Calculated properties

r2SCAN+rVV10 gives the (11-1) surface plane of Hg4 Se6 Si1 (Cc, monoclinic) a surface energy of 0.34 J/m².
r2SCAN gives the (331) surface plane of pyrochlore holmium tin oxide (remark: may be polar) a surface energy of 1.57 J/m².
r2SCAN gives the (015) surface plane of C1 Co1 Sm2 (Immm, orthorhombic) a surface energy of 1.08 J/m².
r2SCAN+rVV10 predicts that the (100) surface of Cs2PbBi2 (C2/m) has a surface energy of 0.29 J/m².
r2SCAN+rVV10 gives the (010) surface plane of Pt3 S8 Ta2 (Pbam, orthorhombic) a surface energy of 0.46 J/m².
r2SCAN predicts that the (001) surface of Fe8Co (I4/mmm) has a surface energy of 2.52 J/m².
r2SCAN predicts that the (101) surface plane of Fe1 Ge1 V2 (P42/mmc, tetragonal) has a surface energy of 2.43 J/m².
r2SCAN predicts that the (111) surface of Ba7SnW8N24 (P1) has a surface energy of 0.61 J/m².
r2SCAN gives the (110) surface plane of B1 K2 Na1 P2 (C2/m, monoclinic) a surface energy of 0.37 J/m².
r2SCAN+rVV10 predicts that the (01-12) surface plane of As1 Bi2 Se1 (R-3m, rhombohedral) has a surface energy of 0.29 J/m².
r2SCAN+rVV10 predicts that the (101) surface plane of Mo2 O6 V1 (P42/mnm, tetragonal) has a surface energy of 1.58 J/m².
r2SCAN predicts that the (010) surface plane of Cd1 Ge1 K1 (P21/c, monoclinic) has a surface energy of 0.41 J/m².
RPBE predicts that the (013) surface of MoPt2 (Immm) has a surface energy of 2.00 J/m².
r2SCAN predicts that the (40-1) surface of YAuTe2 (Cm) (remark: may be polar) has a surface energy of 0.41 J/m².
r2SCAN predicts that the (001) surface plane of B1 Mo1 Ta1 (P4/mbm, tetragonal) has a surface energy of 2.95 J/m².
r2SCAN predicts that the (010) surface of CaAg2Bi2 (Cmcm) has a surface energy of 0.44 J/m².